{"compound": "MoW₃S₂Se₆", "system": "ultrathin sheet, in-plane εxx = εyy = +3%", "method": "HSE06@PBE", "remark": "doubtful", "CBM depth below vacuum [eV]": 3.70}
{"compound": "Sn₂SSe", "system": "ultrathin sheet, uniaxial strain εxx = -1.2%, x ∥ shortest lattice vector", "method": "DFT (PBE)", "remark": "doubtful", "CBM depth below vacuum [eV]": 3.41}
{"compound": "SnSSe", "system": "sheet, +1.5% uniaxial strain in its plane, at right angles to a shortest lattice vector", "method": "DFT (PBE)", "CBM depth below vacuum [eV]": 5.37}
{"compound": "InSe", "system": "ultrathin sheet, uniaxial strain εxx = +1%, x ∥ shortest lattice vector", "method": "rSCAN", "CBM depth below vacuum [eV]": 3.68}